CrCo5 (P4/mmm) by rev-vdW-DF2+SOC -> magnetic moment per atom 1.00 Bohr magnetons per atom
LiIn2BiSe2 (I-4m2) by DFT (PBEsol) -> calculated band gap E_g 0.00 eV
manganese rhodium germanide (Mn2Rh3Ge) (#164), at 6 GPa by MACE-MPA-0 (machine-learned potential) -> stiffness matrix element C44 65.71 GPa, polycrystalline Poisson's ratio ν (Hill average) 0.362, longitudinal sound speed in the polycrystalline material 5.805 km/s, polycrystalline transverse sound velocity 2.699 km/s, Debye temperature from elastic constants 378.0 K
CuZnS2O8 (#12) by hybrid DFT (HSE06) -> average volume per atom 11.4 Å³ per atom
Ir7Ga intermetallic (#225) by rev-vdW-DF2 -> average volume per atom 14.3 Å³ per atom
In5AlP4Sb2 (#156) by DFT (PBEsol) -> formation energy from the elements -0.15 eV/atom
SbAlCl6 (#12), +1% biaxial strain in the (010) plane by GW (G0W0@r2SCAN) -> calculated lowest direct band-gap energy E_dir 6.146 eV
La2Cr2CSi2 (#139), at 4 GPa by DFT (LDA) -> density of electronic states g(E) within roughly 0.2 eV on either side of the Fermi level 0.911 states/eV per atom
MoCo3Si4 (R3) by PET-OMat-S (machine-learned potential) (remark: without LO-TO splitting) -> highest-frequency Γ mode without LO–TO splitting 446 cm-1
W2MoSiC4 (#156), -2% biaxial strain in the (0001) plane by r2SCAN-L -> calculated band gap E_g 0.00 eV
titanium tritelluride (TiTe3) (#123) by vdW-DF2 -> density of electronic states g(E) within roughly 0.2 eV on either side of the Fermi level 0.739 states/eV per atom, average Fermi velocity 5.411 10⁵ m/s, spin polarization ratio near the Fermi energy 60.03 %, largest atomic spin magnetic moment 1.965 μ_B
cesium thorium iodide (Cs2ThI6) (#225) by DFT (PBEsol) -> bulk elastic modulus 10 GPa